{"formula": "a-InGaZnO (In:Ga:Zn = 3:2:1)", "case": "O atom (bonded to 3 In and 1 Ga; 3.08 Å from the defect) at an O vacancy with one H 2.3 Å away (charge -1; as H on metal; the missing O was bonded to 2 In and 2 Ga; the metals nearest to the vacant site are In at 1.8 Å, Ga at 2.2 Å, In at 2.4 Å, Ga at 2.4 Å and In at 2.8 Å)", "xc": "r²SCAN", "remark": "such values missed their lab check; a learned potential made the glass; metals trap two of the electrons, and in HSE06 such forms are almost never as stable as charge +1", "¹⁷O quadrupolar coupling constant C_Q [MHz]": 2.07, "asymmetry ηQ of the quadrupole coupling tensor": 0.67}
{"formula": "a-InGaZnO (In:Ga:Zn = 1:3:6)", "case": "O atom (bonded to 1 Ga and 2 Zn; to 1 In, 1 Ga and 2 Zn without the defect; 1.82 Å from the defect) at interstitial H (charge -1; as a hydroxyl; nearest metals Zn at 2.6 Å, Zn at 2.6 Å, Zn at 2.6 Å, Ga at 2.7 Å and Zn at 2.7 Å)", "xc": "LAK on r²SCAN geometries", "remark": "such values missed their lab check; a learned potential made the glass; metals trap two of the electrons, and in HSE06 such forms are almost never as stable as charge +1; includes a lasting rearrangement of the glass", "¹⁷O quadrupolar coupling constant C_Q [MHz]": 4.31}
{"formula": "amorphous In-Ga-Zn oxide (In:Ga:Zn = 10:1:1)", "case": "O atom (bonded to 3 In and 1 Zn; 3.69 Å from the defect) at an O vacancy with one H 3.6 Å away (charge -1; as H on metal; the missing O was bonded to 3 In and 1 Zn; the metals nearest to the vacant site are In at 1.7 Å, In at 2.0 Å, In at 2.3 Å, In at 3.5 Å and In at 3.9 Å)", "xc": "LAK on r²SCAN geometries", "remark": "such values missed their lab check; a learned potential made the glass; it may ionize in a larger cell; metals trap two of the electrons, and in HSE06 such forms are almost never as stable as charge +1", "¹⁷O quadrupolar coupling constant C_Q [MHz]": 1.38}
{"formula": "amorphous In-Zn oxide (In:Zn = 1:2)", "case": "O atom (bonded to 4 Zn; 2.72 Å from the defect) at interstitial H (charge -1; as H on metal; nearest metals Zn at 1.7 Å, Zn at 1.7 Å, Zn at 2.6 Å, Zn at 2.7 Å and Zn at 2.9 Å)", "xc": "HSE06 on r²SCAN geometries", "remark": "such values missed their lab check; a learned potential made the glass; usually not the lowest form at this charge; includes a lasting rearrangement of the glass", "¹⁷O quadrupolar coupling constant C_Q [MHz]": 2.84}
{"formula": "a-InGaO (In:Ga = 2:1)", "case": "O atom (bonded to 2 In and 2 Ga at 1.82 to 2.53 Å), pristine, quenched model 6", "xc": "r²SCAN", "remark": "such values missed their lab check; a learned potential made the glass", "¹⁷O quadrupolar coupling constant C_Q [MHz]": -3.09, "asymmetry ηQ of the quadrupole coupling tensor": 0.40}
{"formula": "a-InGaO (In:Ga = 1:2)", "case": "O atom (bonded to 1 In and 2 Ga at 1.85 to 2.08 Å), pristine, quenched model 5", "xc": "HSE06 on r²SCAN geometries", "remark": "such values missed their lab check; a learned potential made the glass", "¹⁷O quadrupolar coupling constant C_Q [MHz]": 5.25}
{"formula": "amorphous In-Ga oxide (In:Ga = 1:1)", "case": "O atom (bonded to 1 In and 2 Ga; 1.54 Å from the defect) at interstitial H (charge -1; as a hydroxyl; nearest metals Ga at 2.3 Å, In at 2.6 Å, In at 2.7 Å, Ga at 2.7 Å and Ga at 2.7 Å)", "xc": "HSE06 on r²SCAN geometries", "remark": "such values missed their lab check; a learned potential made the glass; metals trap two of the electrons, and in HSE06 such forms are almost never as stable as charge +1; includes a lasting rearrangement of the glass", "¹⁷O quadrupolar coupling constant C_Q [MHz]": 4.60}
{"formula": "a-InGaZnO (In:Ga:Zn = 1:3:2)", "case": "O atom (bonded to 3 Ga; 3.36 Å from the defect) at an O vacancy (charge +2; the missing O was bonded to 2 Ga; nearest metals Ga at 1.6 Å, Ga at 2.7 Å, Zn at 2.8 Å, Ga at 3.1 Å and In at 3.5 Å)", "xc": "LAK on r²SCAN geometries", "remark": "such values missed their lab check; a learned potential made the glass; includes a lasting rearrangement of the glass", "¹⁷O quadrupolar coupling constant C_Q [MHz]": 6.04}
{"formula": "amorphous Ga-Zn oxide (Ga:Zn = 1:1)", "case": "O atom (bonded to 2 Ga and 1 Zn; 3.72 Å from the defect) at an O vacancy (charge +2; the missing O was bonded to 3 Ga; nearest metals Ga at 1.8 Å, Ga at 1.8 Å, Ga at 2.3 Å, Zn at 3.3 Å and Zn at 3.4 Å)", "xc": "LAK on r²SCAN geometries", "remark": "such values missed their lab check; a learned potential made the glass; includes a lasting rearrangement of the glass", "¹⁷O quadrupolar coupling constant C_Q [MHz]": 4.44}
{"formula": "a-InGaO (In:Ga = 1:5)", "case": "O atom (bonded to 3 Ga; 2.93 Å from the defect) at an O vacancy (charge +2; the missing O was bonded to 3 Ga; nearest metals Ga at 2.2 Å, Ga at 2.3 Å, Ga at 2.3 Å, Ga at 3.4 Å and In at 3.4 Å)", "xc": "LAK on r²SCAN geometries", "remark": "such values missed their lab check; a learned potential made the glass", "¹⁷O quadrupolar coupling constant C_Q [MHz]": 3.44}
{"formula": "a-InGaZnO (In:Ga:Zn = 5:1:6)", "case": "O atom (bonded to 1 In, 1 Ga and 1 Zn; to 2 In, 1 Ga and 1 Zn without the defect; 3.84 Å from the defect) at interstitial H (charge +1; as a hydroxyl; nearest metals In at 2.6 Å, Zn at 2.7 Å, In at 2.8 Å, In at 2.8 Å and Ga at 2.9 Å)", "xc": "HSE06 on r²SCAN geometries", "remark": "such values missed their lab check; a learned potential made the glass", "¹⁷O quadrupolar coupling constant C_Q [MHz]": 4.11}
{"formula": "amorphous In-Ga-Zn oxide (In:Ga:Zn = 2:3:1)", "case": "O atom (bonded to 1 In and 2 Ga; 3.39 Å from the defect) at an O vacancy (charge 0; the missing O was bonded to 2 In, 1 Ga and 1 Zn; nearest metals In at 1.9 Å, Ga at 2.2 Å, Zn at 2.4 Å, In at 2.8 Å and Ga at 3.5 Å)", "xc": "r²SCAN", "remark": "such values missed their lab check; a learned potential made the glass", "¹⁷O quadrupolar coupling constant C_Q [MHz]": 6.06, "asymmetry ηQ of the quadrupole coupling tensor": 0.29}
{"formula": "InGaZnO4 (amorphous, quench rate = 3 K/ps)", "case": "O atom (bonded to 1 In, 1 Ga and 1 Zn; 3.03 Å from the defect) at interstitial H (charge -1; as a hydroxyl; nearest metals Ga at 2.4 Å, Ga at 2.4 Å, Zn at 2.6 Å, Ga at 3.2 Å and Ga at 3.3 Å)", "xc": "r²SCAN", "remark": "such values missed their lab check; a learned potential made the glass; it may ionize in a larger cell; metals trap two of the electrons, and in HSE06 such forms are almost never as stable as charge +1", "¹⁷O quadrupolar coupling constant C_Q [MHz]": 5.04, "asymmetry ηQ of the quadrupole coupling tensor": 0.25}
{"formula": "amorphous Ga-Zn oxide (Ga:Zn = 1:2)", "case": "O atom (bonded to 1 Ga and 3 Zn; 2.82 Å from the defect) (the higher in coupling of 2 such) at an O vacancy (charge 0; the missing O was bonded to 4 Zn; nearest metals Zn at 1.5 Å, Zn at 1.6 Å, Zn at 1.9 Å, Zn at 2.2 Å and Zn at 3.1 Å)", "xc": "LAK on r²SCAN geometries", "remark": "such values missed their lab check; a learned potential made the glass", "¹⁷O quadrupolar coupling constant C_Q [MHz]": 2.22}
{"formula": "a-GaZnO (Ga:Zn = 2:1)", "case": "O atom (bonded to 3 Ga; 3.14 Å from the defect) at interstitial H (charge +1; as a hydroxyl; nearest metals Ga at 2.5 Å, Zn at 2.6 Å, Ga at 3.2 Å, Zn at 3.3 Å and Ga at 3.3 Å)", "xc": "HSE06 on r²SCAN geometries", "remark": "such values missed their lab check; a learned potential made the glass; includes a lasting rearrangement of the glass", "¹⁷O quadrupolar coupling constant C_Q [MHz]": 6.14}
{"formula": "a-InZnO (In:Zn = 5:1)", "case": "O atom (bonded to 3 In and 1 Zn; to 4 In without the defect; 3.36 Å from the defect) at interstitial H (charge -1; as a hydroxyl; nearest metals In at 2.6 Å, In at 2.7 Å, In at 2.7 Å, In at 3.0 Å and In at 3.1 Å)", "xc": "r²SCAN", "remark": "such values missed their lab check; a learned potential made the glass; it may ionize in a larger cell; metals trap two of the electrons, and in HSE06 such forms are almost never as stable as charge +1; includes a lasting rearrangement of the glass", "¹⁷O quadrupolar coupling constant C_Q [MHz]": -1.73, "asymmetry ηQ of the quadrupole coupling tensor": 0.59}
{"formula": "a-InZnO (In:Zn = 1:5)", "case": "O atom (bonded to 1 In and 3 Zn; to 1 In and 4 Zn without the defect; 3.26 Å from the defect) at interstitial H (charge -1; as a hydroxyl; nearest metals Zn at 2.3 Å, Zn at 2.3 Å, Zn at 2.6 Å, In at 2.6 Å and In at 2.6 Å)", "xc": "r²SCAN", "remark": "such values missed their lab check; a learned potential made the glass; metals trap two of the electrons, and in HSE06 such forms are almost never as stable as charge +1", "¹⁷O quadrupolar coupling constant C_Q [MHz]": -2.64, "asymmetry ηQ of the quadrupole coupling tensor": 0.64}
{"formula": "a-InZnO (In:Zn = 2:1)", "case": "O atom (bonded to 3 In and 1 Zn at 2.15 to 2.39 Å), pristine, quenched model 5", "xc": "r²SCAN", "remark": "such values missed their lab check; a learned potential made the glass; the sign means little, as η is near 1", "¹⁷O quadrupolar coupling constant C_Q [MHz]": 2.71, "asymmetry ηQ of the quadrupole coupling tensor": 0.94}
{"formula": "a-InGaZnO (In:Ga:Zn = 3:1:1)", "case": "O atom (bonded to 4 In; 3.36 Å from the defect) at interstitial H (charge -1; as H on metal; nearest metals In at 1.8 Å, In at 1.9 Å, In at 3.1 Å, In at 3.3 Å and Ga at 3.4 Å)", "xc": "LAK on r²SCAN geometries", "remark": "such values missed their lab check; a learned potential made the glass; usually not the lowest form at this charge", "¹⁷O quadrupolar coupling constant C_Q [MHz]": 2.50}
{"formula": "a-InGaZnO (In:Ga:Zn = 1:4:1)", "case": "O atom (bonded to 3 Ga; 2.27 Å from the defect) at interstitial H (charge +1; as a hydroxyl; nearest metals Ga at 2.4 Å, Ga at 2.4 Å, Ga at 2.8 Å, Zn at 3.0 Å and Ga at 3.1 Å)", "xc": "HSE06 on r²SCAN geometries", "remark": "such values missed their lab check; a learned potential made the glass", "¹⁷O quadrupolar coupling constant C_Q [MHz]": 5.18}
{"formula": "amorphous In2O3", "case": "O atom (bonded to 4 In; 2.63 Å from the defect) at an O vacancy holding one H (charge +1; as H on metal; the missing O was bonded to 4 In; nearest metals In at 2.3 Å, In at 2.4 Å, In at 2.5 Å, In at 2.6 Å and In at 3.5 Å)", "xc": "HSE06 on r²SCAN geometries", "remark": "such values missed their lab check; a learned potential made the glass", "¹⁷O quadrupolar coupling constant C_Q [MHz]": -1.70}
{"formula": "a-InGaZnO (In:Ga:Zn = 2:1:3)", "case": "O atom (bonded to 1 Ga and 2 Zn at 1.78 to 1.97 Å), pristine, quenched model 7", "xc": "HSE06 on r²SCAN geometries", "remark": "such values missed their lab check; a learned potential made the glass", "¹⁷O quadrupolar coupling constant C_Q [MHz]": 5.33}
{"formula": "amorphous form of Ga2O3", "case": "O atom (bonded to 3 Ga; 3.16 Å from the defect) at interstitial H (charge -1; as H on metal; nearest metals Ga at 1.7 Å, Ga at 1.9 Å, Ga at 2.8 Å, Ga at 3.2 Å and Ga at 3.3 Å)", "xc": "r²SCAN", "remark": "such values missed their lab check; a learned potential made the glass; usually not the lowest form at this charge", "¹⁷O quadrupolar coupling constant C_Q [MHz]": 6.58, "asymmetry ηQ of the quadrupole coupling tensor": 0.33}
{"formula": "a-GaZnO (Ga:Zn = 5:1)", "case": "O atom (bonded to 2 Ga and 1 Zn; 2.89 Å from the defect) at an O vacancy with one H 2.8 Å away (charge -1; as H on metal; the missing O was bonded to 3 Ga; the metals nearest to the vacant site are Ga at 1.5 Å, Ga at 1.6 Å, Ga at 2.3 Å, Ga at 2.9 Å and Ga at 3.1 Å)", "xc": "r²SCAN", "remark": "such values missed their lab check; a learned potential made the glass; metals trap two of the electrons", "¹⁷O quadrupolar coupling constant C_Q [MHz]": 4.67, "asymmetry ηQ of the quadrupole coupling tensor": 0.61}